Q: What does HISS+SOC give for a (0 1 0)-oriented AcLaS₄ surface (#8) (10.3 Å film)?
A: The calculated smallest direct gap is 3.486 eV.

Task: estimate the HSE06 hybrid DFT result for a (1 0 0)-oriented FeMnSi₂ surface (#4) (13.3 Å film) (remark: doubtful: it includes the strain energy of another functional's geometry).
Answer: γ_surf 1.30 J/m2

Q: What does rev-vdW-DF2 give for a nanosheet of GeTe₆Ti (#12) (1 layer)?
A: The effective mass of electrons is 0.14 m₀.

Task: estimate the DFT (PBEsol) result for ZrPdPtSi2 (I-4m2).
Answer: volume 15.7 Å³/atom

Task: estimate the TM result for Ca substituting for Sr (Ca_Sr) in P₄Sr (#2) (1 in 6) (remark: doubtful: it includes the strain energy of another functional's geometry).
Answer: ΔE_sub -0.05 eV

Q: What does DFT (PBEsol) give for orthorhombic iron disulphide?
A: The calculated E_g is 0.90 eV.

Q: What does HSE06 hybrid DFT give for AlO₃Sb (#160)?
A: The bulk elastic modulus is 112 GPa.

Q: What does r2SCAN meta-GGA give for Zr2NbSi2 (P4/mbm)?
A: The unit-cell edge length a is 6.882 angstrom and the c lattice constant is 3.749 angstrom.

Q: What does r2SCAN meta-GGA give for FLi₂NaTe (#123)?
A: The volume is 16.8 Å³/atom.

Task: estimate the HSE06 hybrid DFT result for a (1 0 0)-oriented InPd₃ surface (#59) (4.6 Å film).
Answer: density of states within about 0.2 eV of the Fermi energy 0.373 states/eV per atom

Q: What does DFT (PBEsol) give for a (001) thin film of Cr₂S₄Zr (about 11 Å thick (on the ordered crystal's own axes), with Se for the outermost S)?
A: The total magnetic moment per atom is 0.41 μB/atom.

Q: What does HSE06 hybrid DFT give for orthorhombic lanthanum yttriate (#62)?
A: The calculated E_g is 6.34 eV.

Task: estimate the rVV10 result for a neutral missing S atom (v_S) (site 2 of 4) in MoS₄Ta (#160) (24-atom cell).
Answer: density of states within about 0.4 eV of the Fermi energy 0.239 states/eV per atom

Q: What does HSEsol give for a (101̄0) thin film of CuRh₃Ti₂ (about 7 Å thick ({211} on the underlying cubic axes), with Ag for the outermost Cu)?
A: The calculated E_g is 0.00 eV.

Q: What does WC give for a (112̄0)-oriented N₂SZr₂ surface (#164) (3.6 Å film)?
A: The E_vac − E_VBM is 4.61 eV.

Q: What does DFT (PBEsol) give for the (100) surface of Ti4N3 (I4/mmm) (4.2 Å film)?
A: The γ_surf is 1.72 J/m2.